Calculated properties

## (112̄0)-oriented RhCo₃Pt surface (space group R3m, rhombohedral), 6.5 Å film
PBEsol results
surface energy: 2.47 J/m2

## (010)-oriented Ba₂SrIn₂As₄ surface (space group C2/m, monoclinic), 6.5 Å film
PBEsol results
surface energy: 0.63 J/m2

## (010)-oriented P₄N₆O surface (space group Pnnm, orthorhombic), 6.9 Å film
PET-OMAD-S (machine-learned potential) results
surface energy: 1.10 J/m2

## YCo4Sn6 (space group I-42m), (001) surface, 13.9 Å film
PET-OMat-S (machine-learned potential) results
surface energy: 0.91 J/m2

## (101̄0)-oriented Mg₄NiAu₂ surface (space group R3̄m, rhombohedral), 3.9 Å film
HSEsol results
remark: doubtful: it includes the strain energy of another functional's geometry
surface energy: 1.15 J/m2

## (010)-oriented Hf₆C₅O surface (space group C2/m, monoclinic), 9.8 Å film
r²SCAN results
surface energy: 4.38 J/m2

## (112̄0)-oriented Sr₂MgZn surface (space group R3m, rhombohedral), 9.5 Å film
WC results
remark: doubtful: it includes the strain energy of another functional's geometry
surface energy: 0.68 J/m2

## (110)-oriented PtNi₂CuAl₂ surface (space group P4mm, tetragonal), 6.2 Å film
PBEsol results
surface energy: 1.71 J/m2